1. SiO2 (amorphous, OH surface density 4.1/nm²), etch step (*O)3SiF + CF2(g) → (*O)2SiF-CF2-*O (CF2 inserting into the Si-O back bond), at a site with one Si that starts bonded to F at 1.56, O at 1.61, O at 1.62 and O at 1.63 Å, whose 1.61 Å bond breaks, 1.45 nm² cell: transition-state theory on HSE06-D3(BJ)//r2SCAN+rVV10 with a ωB97M-V cluster correction (remark: r2SCAN+rVV10 missed its lab check on barriers; one patch of a glass that a learned potential made; one site of one small amorphous model; the surface is metastable, as it has a lower form) log base 10 of the number of barrier crossings per second per open site from the gas at 25 °C and 1 Torr -7.8, log base 10 of the number of barrier crossings per second per open site from the gas at 250 °C and 1 Torr -4.2, log base 10 of the number of barrier crossings per second per open site from the gas at 600 °C and 1 Torr -2.2, log10 of the rate constant in s⁻¹ for reaction from the adsorbed state at 25 °C -2.7, log10 of the rate constant in s⁻¹ for reaction from the adsorbed state at 250 °C 3.1, log10 of the rate constant in s⁻¹ for reaction from the adsorbed state at 600 °C 6.2
2. (100)-oriented silicon with a bare surface of tilted dimers in p(2×2) periodicity, etch step PF3(g) → F (on 1 Si) + PF2 (on 1 Si) (PF3 breaking its P-F bond), 1.18 nm² cell: transition-state theory on RPBE//r2SCAN+rVV10 (remark: not checked against measurements; a higher saddle may lie on the way) log base 10 of the number of barrier crossings per second per open site from the gas at 250 °C and 1 Torr -2.3, log base 10 of the number of barrier crossings per second per open site from the gas at 600 °C and 1 Torr -0.5, log10 of the rate constant in s⁻¹ for reaction from the adsorbed state at 25 °C 3.5, log10 of the rate constant in s⁻¹ for reaction from the adsorbed state at 250 °C 7.6
3. H-terminated Si0.5Ge0.5(100)-(2×1) with one H per dimer atom, etch step (*Ge)(*Si)SiF2 + HF(g) → (*Ge)SiF3 + *SiH (HF breaking the Si-Si back bond; once the site has reacted with 1 HF), at the Si that starts bonded to F at 1.60, F at 1.61, Si at 2.35 and Ge at 2.39 Å, whose 2.35 Å bond breaks, 1.22 nm² cell: transition-state theory on HSE06-D3(BJ)//r2SCAN+rVV10 (remark: r2SCAN+rVV10 missed its lab check on barriers; one random arrangement of the alloy) log base 10 of the number of barrier crossings per second per open site from the gas at 25 °C and 1 Torr -19.7, log base 10 of the number of barrier crossings per second per open site from the gas at 250 °C and 1 Torr -10.0, log base 10 of the number of barrier crossings per second per open site from the gas at 600 °C and 1 Torr -4.7, log10 of the rate constant in s⁻¹ for reaction from the adsorbed state at 25 °C -13.9, log10 of the rate constant in s⁻¹ for reaction from the adsorbed state at 250 °C -2.7